PBEsol gives a neutral Ge-on-Ni antisite (5-fold site) in La2Ni3IrGe4 (P4mm) (30-atom cell) a DOS near E_F (about ±0.4 eV) of 0.635 states/eV per atom.
PBEsol predicts that Sc3Hf9Al22Ga2 (P1) (far pair) has a DOS near E_F (about ±0.4 eV) of 0.368 states/eV per atom.
PBEsol predicts that NbMo₅Pt₂ (P-4m2) has a DOS near E_F (about ±0.4 eV) of 1.048 states/eV per atom.
r2SCAN+D3(BJ)-ATM+SOC gives neutral antisite Ti on the Ga sublattice (Ti_{Ga}) (site 1 of 2) in TiGa₆ (P6₃/mmc) (28-atom cell) (remark: doubtful: the average over energy may be far from the value at the Fermi level itself, and can even change the other way) a DOS near E_F (about ±0.4 eV) of 0.374 states/eV per atom.